Computed values

amorphous indium gallium oxide (1:2 In:Ga) with one O replaced by F, O site with d(O–Ga) = 1.78 Å and d(O–In) = 2.05, 2.12 Å in the defect-free cell by r²SCAN (remark: a learned potential made the glass; not checked against measurements; one site in one model) → Fermi level, counted upwards from the conduction band minimum, at which the ion takes two electrons and parts into a neutral O vacancy and a distant ion (charge +1) 0.41 eV
Cl on O's site in amorphous In-Ga-Zn oxide (In:Ga:Zn = 4:2:3), at an O site originally bonded to In at 2.07 Å, In at 2.10 Å, In at 2.17 Å by r²SCAN (remark: a learned potential made the glass; not checked against measurements; one site in one model) → Fermi level, counted upwards from the conduction band minimum, at which the ion takes two electrons and parts into a neutral O vacancy and a distant ion (charge +1) 0.98 eV
one F atom replacing one O atom in amorphous In-Ga-Zn oxide (In:Ga:Zn atomic ratio 2:1:2), oxygen site, original nearest neighbors: Ga 1.90 Å, Zn 2.05 Å, Zn 2.05 Å, Zn 2.05 Å by r²SCAN (remark: a learned potential made the glass; not checked against measurements; one site in one model) → Fermi level, counted upwards from the conduction band minimum, at which the ion takes two electrons and parts into a neutral O vacancy and a distant ion (charge +1) 1.18 eV
single Cl-for-O substitution in a low-density model of amorphous InGaZnO4 at 5.24 g/cm³, O site, d(O–Zn) = 2.02, 2.04 Å and d(O–In) = 2.22, 2.23 Å in the pristine structure by r²SCAN (remark: a learned potential made the glass; not checked against measurements; one site in one model) → Fermi level, counted upwards from the conduction band minimum, at which the ion takes two electrons and parts into a neutral O vacancy and a distant ion (charge +1) 0.83 eV
F on O's site in amorphous Ga-Zn oxide (Ga:Zn = 1:5), at an O site originally bonded to Zn at 1.93 Å, Zn at 1.95 Å, Zn at 1.95 Å, Zn at 2.02 Å by HSE06 (relaxed in HSE06) (remark: a learned potential made the glass; not checked against measurements; one site in one model) → Fermi level, counted upwards from the conduction band minimum, at which the ion takes two electrons and parts into a neutral O vacancy and a distant ion (charge +1) -0.09 eV
one Cl atom replacing one O atom in amorphous In-Ga-Zn oxide (In:Ga:Zn atomic ratio 1:3:6), O site originally coordinated by four Zn atoms at 1.93, 1.98, 2.00 and 2.11 Å by HSE06 (relaxed in HSE06) (remark: a learned potential made the glass; not checked against measurements; one site in one model) → Fermi level, counted upwards from the conduction band minimum, at which the ion takes two electrons and parts into a neutral O vacancy and a distant ion (charge +1) 0.49 eV
one Cl atom replacing one O atom in amorphous In-Ga-Zn oxide (In:Ga:Zn atomic ratio 2:1:1), O site originally coordinated by four In atoms at 2.10, 2.17, 2.19 and 2.38 Å by HSE06 (relaxed in HSE06) (remark: a learned potential made the glass; not checked against measurements; one site in one model; may include the glass's own relaxation) → Fermi level, counted upwards from the conduction band minimum, at which the ion takes two electrons and parts into a neutral O vacancy and a distant ion (charge +1) 0.68 eV
one F atom replacing one O atom in a-Ga2O3, at the oxygen site whose three bonds to gallium measured 1.86, 1.86 and 1.91 Å before defect formation by DD-PBE0 (remark: a learned potential made the glass; not checked against measurements; one site in one model) → Fermi level, counted upwards from the conduction band minimum, at which the ion takes two electrons and parts into a neutral O vacancy and a distant ion (charge +1) -0.85 eV
amorphous indium gallium oxide (1:1 In:Ga) with one O replaced by F, 3-fold O site, pre-defect distances 1.84/1.84 Å to Ga and 2.18 Å to In by HISS (remark: a learned potential made the glass; not checked against measurements; one site in one model; includes a lasting rearrangement of the glass) → Fermi level, counted upwards from the conduction band minimum, at which the ion takes two electrons and parts into a neutral O vacancy and a distant ion (charge +1) 0.42 eV
F on O's site in amorphous In-Ga-Zn oxide (In:Ga:Zn = 4:1:1), at an O site originally bonded to In at 2.05 Å, In at 2.18 Å, In at 2.26 Å, In at 2.46 Å by HISS (remark: a learned potential made the glass; not checked against measurements; one site in one model) → Fermi level, counted upwards from the conduction band minimum, at which the ion takes two electrons and parts into a neutral O vacancy and a distant ion (charge +1) 0.76 eV
F on O's site in amorphous In-Ga oxide (In:Ga = 1:5), at an O site originally bonded to Ga at 1.87 Å, Ga at 1.91 Å, Ga at 1.92 Å by DD-PBE0 (remark: a learned potential made the glass; not checked against measurements; one site in one model; includes a lasting rearrangement of the glass) → Fermi level, counted upwards from the conduction band minimum, at which the ion takes two electrons and parts into a neutral O vacancy and a distant ion (charge +1) -0.18 eV
F on O's site in amorphous In-Ga-Zn oxide (In:Ga:Zn = 5:1:3), at an O site originally bonded to Zn at 1.91 Å, Zn at 1.98 Å, In at 2.16 Å, In at 2.23 Å by HISS (remark: a learned potential made the glass; not checked against measurements; one site in one model) → Fermi level, counted upwards from the conduction band minimum, at which the ion takes two electrons and parts into a neutral O vacancy and a distant ion (charge +1) 0.38 eV